Calculated properties

Calculations on a slab model of the monoclinic ZrO2 (-111) surface (P21/c, free-standing, 2 cation layers) (with 4 H2O taken up on each face per 44 Å² cell) with HSE06 on r2SCAN+rVV10 geometries (remark: not checked against measurements) yield an energy relative to the bulk monoclinic (P21/c) phase and free H2O at 0 K of -207.4 meV per cation.

With r2SCAN on r2SCAN+rVV10 geometries, we obtain for an antipolar Pbca HfO2 (100) slab in vacuum (6 cation layers) (indexed on a 10.0 × 5.2 × 5.0 Å cell, with 3 H2O taken up on each face per 26 Å² cell) (remark: not checked against measurements) an energy relative to the bulk monoclinic (P21/c) phase and free H2O at 0 K of -86.4 meV per cation and an energy of the crystal that it was cut from relative to the bulk monoclinic (P21/c) phase of 44.1 meV per cation.

With LDA on r2SCAN+rVV10 geometries, we obtain for a slab model of the monoclinic Hf0.5Zr0.5O2 (001) surface (P21/c, free-standing, 6 cation layers) (Hf and Zr in alternate planes, with 4 H2O taken up on each face per 27 Å² cell) (remark: not checked against measurements) an energy relative to the bulk monoclinic (P21/c) phase and free H2O at 0 K of -470.5 meV per cation and an energy of the crystal that it was cut from relative to the bulk monoclinic (P21/c) phase of 0.3 meV per cation.